First-principles data

Within rev-vdW-DF2, ordered WVSe1.5Te2.5 (P3m1) is found to have a crystallographic density Dx of 7.973 g cm⁻³, a mean nearest-neighbour distance of 2.620 Å, a lattice parameter along the a axis of 3.465 Å, a c-axis length of 26.93 Å and a mean V-site bond distance (CN = 6) of 2.603 Å.
Within MS2, Li4Cu4PAs3 (Amm2) is found to have a calculated energy gap of 0.00 eV.
Within GGA-PBEsol, CoNi7Si4 (P-3m1) is found to have an electronic DOS in a window of about ±0.4 eV centered on the Fermi energy of 0.577 states/eV per atom.
Within vdW-DF-C09, IrNi2Cu2 (I4/mmm) is found to have an electronic DOS in a window of about ±0.2 eV centered on the Fermi energy of 1.419 states/eV per atom, a near-EF spin polarization of -48.08 % and a largest local spin magnetic moment μ_spin of 0.507 Bohr magnetons.